interstitial O near the GeO2/Ge(001) interface, site in a-GeO2 at 0.6 Å from interface no. 1, coordinated by 2 Ge in the 0 state and by 2 Ge in the -2 state by HSE06 (remark: one site in one model; shallow levels aren't counted; the defect moves or rebonds away from this site) → stable charge across the gap of Ge 0.00 e
interstitial H near the Al2O3/Ge(001) interface, interface 2, a-Al2O3 on the lower Ge(001) face, 0.0 Å into the Al2O3, charge +1: bonded to 1 O, charge -1: bonded to 1 Ge by HSE06 (remark: one site in one model; shallow levels aren't counted) → stable charge across the gap of Ge 1 e